Calculated properties

compound; symmetry; system; method; remark; result
Cd3HgS2Se2; Pmm2, orthorhombic; -1.5% equibiaxial strain in (100); GGA-PBEsol; doubtful: the gap is so narrow that the bands may be inverted; hole mass (harmonic mean over directions) 0.122 m_e
Pb2SnTiO6; P4mm, tetragonal; -; GGA-PBEsol; -; hole mass (harmonic mean over directions) 0.588 m_e
cubic Ba2BiTaO6; Fm-3m; +3% uniaxial strain along [111]; GGA-PBE; -; "hole mass (harmonic mean over directions) 0.387 m_e; energy relative to the unstrained cell 3.568 meV/atom; uniaxial stress, positive in tension 2.095 GPa"
Ge2HfTiO6; I4mm; -; GGA-PBEsol; -; hole mass (harmonic mean over directions) 0.635 m_e
ordered In0.625Al0.375N; P3m1, trigonal; +1.6% equibiaxial strain in (0001); GGA-PBE; -; "hole mass (harmonic mean over directions) 0.280 m_e; energy relative to the unstrained cell 5.593 meV/atom; mean in-plane stress, positive in tension 4.179 GPa"
K2SeBr6 (potassium hexabromoselenate); Fm-3m, cubic; -2% [111] uniaxial strain; r2SCAN meta-GGA; doubtful; hole mass (harmonic mean over directions) 1.052 m_e
HfTi2VO8; Cm, monoclinic; -; GGA-PBEsol; doubtful: the gap is so narrow that the bands may be inverted; hole mass (harmonic mean over directions) 4.469 m_e
LiPSe2; Cc, monoclinic; -; r2SCAN meta-GGA; -; hole mass (harmonic mean over directions) 0.574 m_e
Ga3AlAs3Sb; Cm, monoclinic; -0.8% [001] uniaxial strain; GGA-PBEsol; -; "hole mass (harmonic mean over directions) 0.092 m_e; energy relative to the unstrained cell 0.560 meV/atom; uniaxial stress, positive in tension -0.821 GPa"
ordered Hg0.25Zn0.75S; P3m1, trigonal; -; DFT-LDA; -; hole mass (harmonic mean over directions) 0.328 m_e
Y2ScInN4; I-4m2, tetragonal; ε_biax = +4.5% in the (001) plane, all other strains zero; GGA-PBE; -; "hole mass (harmonic mean over directions) 0.363 m_e; energy relative to the unstrained cell 54.85 meV/atom; mean in-plane stress, positive in tension 12.61 GPa"
Li2Co3NbO8; R-3m, rhombohedral; -; DFT-LDA; -; hole mass (harmonic mean over directions) 2.731 m_e
cubic cesium silver indium chloride; -; uniaxially strained by +2% along [111], zero transverse strain; GGA-PBEsol; doubtful; hole mass (harmonic mean over directions) 0.635 m_e
ordered Hf0.25Ti0.75O2; C222, orthorhombic; -1% equibiaxial strain in (001); GFN1-xTB (tight binding); doubtful; hole mass (harmonic mean over directions) 3.334 m_e
Pb2GaTaN4; P4mm, tetragonal; -; GGA-PBEsol; doubtful; hole mass (harmonic mean over directions) 0.752 m_e
griceite (lithium fluoride); -; -; DFT-LDA; doubtful; hole mass (harmonic mean over directions) 2.245 m_e
K2CaC2O6; R-3m; -3% biaxial strain in the (0001) plane; mBJ; doubtful; hole mass (harmonic mean over directions) 2.857 m_e
GeSi3O8; Pmmm; -1.5% uniaxial strain along [001], other dimensions held; SCAN; -; hole mass (harmonic mean over directions) 1.248 m_e
ordered Sn0.5Ge0.5O2; P321, trigonal; -; r2SCAN meta-GGA; -; hole mass (harmonic mean over directions) 1.565 m_e
SnGeSSe; Pm; -; rev-vdW-DF2; -; hole mass (harmonic mean over directions) 0.331 m_e
Li4HfCO6; C2; -; r2SCAN meta-GGA; doubtful; hole mass (harmonic mean over directions) 2.320 m_e
ZnSnO2; P4/nmm, tetragonal; -; mBJ; -; hole mass (harmonic mean over directions) 0.964 m_e
InGa2AlS6; R3, rhombohedral; -; GGA-PBEsol; -; hole mass (harmonic mean over directions) 0.613 m_e
AlGaO3; R3c, rhombohedral; -; DFT-LDA; -; hole mass (harmonic mean over directions) 1.468 m_e
NaLi7O4; Cm; +0.5% biaxial strain in the (010) plane; GGA-PBE; doubtful; hole mass (harmonic mean over directions) 2.442 m_e
ordered Hf0.75Zr0.25Se2; -; sheet, +6% uniaxial strain along the shortest lattice vector; GGA-PBEsol; -; hole mass (harmonic mean over directions) 0.174 m_e
Cd2Be2S3Se; Pmm2, orthorhombic; -; MS2; doubtful; hole mass (harmonic mean over directions) 0.519 m_e
HfSn2SiO8; Pmmm; +2% biaxial strain in the (001) plane; r2SCAN meta-GGA; -; "hole mass (harmonic mean over directions) 2.038 m_e; energy relative to the unstrained cell 16.27 meV/atom; mean in-plane stress, positive in tension 11.54 GPa"
YScAlN3; Cm, monoclinic; -; r2SCAN meta-GGA; -; hole mass (harmonic mean over directions) 0.439 m_e
Ge2SbBiTe5; P3m1, trigonal; -; rev-vdW-DF2; -; hole mass (harmonic mean over directions) 0.060 m_e
α-lithium gallate; -; +2.4% [11-20] uniaxial strain; PBEsol+D3(BJ); -; "hole mass (harmonic mean over directions) 1.541 m_e; energy relative to the unstrained cell 4.802 meV/atom; uniaxial stress, positive in tension 7.149 GPa"
CsGeI2Br; Pmmm, orthorhombic; +2% equibiaxial strain in (001); GGA-PBEsol; -; "hole mass (harmonic mean over directions) 0.350 m_e; energy relative to the unstrained cell 3.877 meV/atom; mean in-plane stress, positive in tension 0.831 GPa"